crystal; space group; functional; E(ZrBeSi-type) − E(this structure) [meV/atom]
C1b CoMnSb; -; r2SCAN meta-GGA; 164
ThIrBi; F-43m; r2SCAN meta-GGA; 302
half-Heusler PbPdZr; -; r2SCAN meta-GGA; 169
CuMgP; #216; r2SCAN meta-GGA; -60